formula & space group & method & result \\
\hline
Zn$_{2}$SnSiN$_{4}$ & Pmn2$_{1}$ & r2SCAN & computed smallest direct gap 1.60 eV \\
Cs$_{2}$RbHf$_{3}$Ge$_{3}$SbO$_{16}$ & Cm & r²SCANh & computed smallest direct gap 5.21 eV; calculated density 4.53 g/cm³; decomposition energy (negative if stable) 22 meV/atom \\